Computed values

Q: What does r²SCAN+SOC give for the (010) surface of TiRu6Al5 in Cmmm (19.0 Å film)?
A: The DOS near EF (about ±0.2 eV) is 0.761 states/eV per atom.

Q: What does WC give for the (010) face of Zr2TiN2 in C2/m (9.2 Å film)?
A: The DOS near EF (about ±0.2 eV) is 0.539 states/eV per atom.

Task: estimate the HSE06 hybrid DFT result for the (010) face of MgPd6Zn5 in Cmmm (12.3 Å film).
Answer: DOS near EF (about ±0.2 eV) 0.313 states/eV per atom

Q: What does DFT-LDA give for TaGa2Al in I4/mmm?
A: The DOS near EF (about ±0.2 eV) is 0.194 states/eV per atom and the average vF is 3.426 10⁵ m/s.

Q: What does HSE06 hybrid DFT give for NbRh2Zn in I4/mmm?
A: The DOS near EF (about ±0.2 eV) is 0.290 states/eV per atom and the average vF is 7.062 10⁵ m/s.

Task: estimate the r²SCAN+D3(BJ)-ATM result for the (110) face of PdAu2Sn4 in C2/m (11.7 Å film).
Answer: DOS near EF (about ±0.2 eV) 0.397 states/eV per atom

Task: estimate the rVV10 result for ordered HfSe1.5Te0.5 in Pm.
Answer: DOS near EF (about ±0.2 eV) 0.078 states/eV per atom

Q: What does r2SCAN meta-GGA give for the (111) face of L12 NbRh3 (4.4 Å film)?
A: The DOS near EF (about ±0.2 eV) is 1.054 states/eV per atom.